Computed values

Calculations on the (10-10) facet of Mn$_2$O$_6$Ti (P-31m) (4.1 Å film) with PBEsol+SOC (remark: not the ground state; doubtful: it includes the strain energy of another functional's geometry) yield a surface energy of 2.18 J/m2.

With r²SCAN, we obtain for a (010)-oriented surface of Na2HOBr (#11) (3.7 Å thick film) (remark: doubtful: this method may have relaxed the cell to another structure than the given one) a surface energy of 0.31 J/m2.

With optPBE-vdW, we obtain for the (010) facet of AlAs$_2$In$_3$N$_2$ (Cm) (9.1 Å film) (remark: doubtful: it includes the strain energy of another functional's geometry) a surface energy of 0.35 J/m2.

Calculations on the (010) facet of Bi$_4$S$_5$Se (C2/m) (6.1 Å film) with MS1 (remark: doubtful: it includes the strain energy of another functional's geometry) yield a surface energy of 0.29 J/m2.

With optB88-vdW, we obtain for the (101) facet of Cu$_4$Pt$_3$ (I4/mmm) (8.2 Å film) (remark: doubtful: it includes the strain energy of another functional's geometry) a surface energy of 1.96 J/m2.

With TM, we obtain for the (100) surface of RbO8 (C2/m) (10.5 Å film) (remark: doubtful: it includes the strain energy of another functional's geometry) a surface energy of 0.14 J/m2.

With HISS, we obtain for the (001) surface of Ag8Sn (I4/mmm) (8.1 Å film) (remark: doubtful: it includes the strain energy of another functional's geometry) a surface energy of 0.82 J/m2.

Calculations on the (010) facet of Ca$_6$S$_5$ (C2/m) (17.9 Å film) with PET-MAD-S 1.6+D3(BJ) (machine-learned potential) yield a surface energy of 1.19 J/m2.